Simulation summary

With DFT-PBEsol, we obtain for a (110)-oriented surface of HfTiO4 in No. 12 (10.9 Å slab) a mean nearest-neighbour distance of 1.896 Å, a slab thickness d between the centres of the outermost atoms of 9.594 Å and a shortest interatomic distance of 1.782 Å.

Calculations on a (11-20)-oriented surface of InGaPSb in No. 156 (6.3 Å slab) with DFT-r2SCAN yield a valence band maximum below the vacuum level of 5.29 eV.

Calculations on a free-standing 2D crystal of Ga2TeS with DFT (LDA) yield an E_f of -0.45 eV/atom.

With DFT-PBE, we obtain for a (0001)-oriented surface of hcp Rh in No. 194 (17.5 Å slab) a surface formation energy of 1.96 J/m².

Calculations on a neutral Ni-on-Mn antisite (site 2 of 2) in Mn3NiF8 in P2/m (24-atom cell) with DFT-PBEsol (remark: doubtful) yield a total spin moment per cell of 9 Bohr magnetons.

Calculations on a (010)-oriented surface of K2NaAlAs2 in No. 72 (15.1 Å slab) with DFT (LDA) yield an electron affinity (EA) of 1.48 eV.

With AM05, we obtain for the (111) surface of Ni in Fm-3m (4.0 Å film) a surface formation energy of 2.67 J/m². Experiment gives Ni (Fm-3m) a mean surface energy of 1.94 J/m² (at melting point, in vacuum, zero creep).

Calculations on AlGa3O6 in No. 8 with DFT-PBEsol yield a lattice parameter along the a axis of 12.15 Å, a length of lattice vector b of 3.006 Å, a c lattice constant of 5.775 Å, a volumetric mass density of 5.390 g cm⁻³, a mean nearest-neighbour distance of 1.857 Å and an interaxial angle β in the conventional cell of 104.0 °.

With DFT-PBEsol, we obtain for zincblende SnC a computed band gap Eg of 0.90 eV.

With r2SCAN+rVV10, we obtain for a free-standing 2D crystal of SnPtS2Se2 in No. 6 (1L) a computed smallest valence-to-conduction band gap at the same k-point of 1.615 eV.

With DFT-r2SCAN, we obtain for the neutral H interstitial in dhcp Pd (36-atom host supercell) a density of states within about 0.4 eV of the Fermi energy of 1.695 states/eV per atom.

Calculations on the (100) surface of Nb2C in Pnma (21.7 Å film) with DFT-r2SCAN yield a surface formation energy of 3.28 J/m².